First-principles data

formula & symmetry & theory & result \\
\hline
SiB$_{2}$F$_{10}$ & I$\bar{4}$m2, no. 119 & the RPA on the rivals' mixture (on r²SCAN's orbitals) & energy above the rivals' mixture by the RPA 120 meV per atom \\
Rh$_{2}$Fe$_{2}$H (110) surface & Cmce, no. 64 & r2SCAN & surface energy 2.03 J/m² \\
Pt2NiGa & I4/mmm & r2SCAN & energy of formation -0.45 eV per atom \\
Ti$_{5}$Mg$_{5}$La$_{6}$O$_{24}$ (10$\bar{1}$) surface & P$\bar{1}$, no. 2 & r2SCAN & surface energy 1.15 J/m² \\
CoMn$_{2}$B$_{4}$ & Pmmm, no. 47 & r2SCAN & volume 8.0 Å³ per atom \\
Al$_{3}$CoO$_{6}$ & R32, no. 155 & HSE06 & net moment 0.00 μB per atom \\
TaLaON$_{2}$ & Ima2, no. 46 & r²SCAN+rVV10 & volume 13.2 Å³ per atom \\
GeMoO$_{5}$ & Ima2, no. 46 & r2SCAN & density 4.17 g/cm³; cohesive energy 5.29 eV/atom \\